First-principles data

r2SCAN+rVV10 run on hawleyite (cadmium sulfide) finished: shear modulus = 16.1 GPa, Young's modulus = 44.4 GPa; vs observed: CdS (P63mc): shear modulus = 15 GPa, Young's modulus = 45 GPa